When Bi4S4I3Cl (Pm) is calculated with SevenNet-0+D3(BJ) (machine-learned potential), the polycrystalline transverse sound velocity is 1.174 km/s and the θD from elastic constants is 127.7 K.